formula	symmetry	system	method	remark	density of states within about 0.4 eV of the Fermi level [states/eV per atom]
Ru2CoAl3	P-3m1	Ni substituting for Ru, 1 in 12	r2SCAN+rVV10	-	0.565
tetragonal ZrCuSiP	P4/nmm	Fe$_{\mathrm{Cu}}$, substitution level 1/8	WC	doubtful	0.268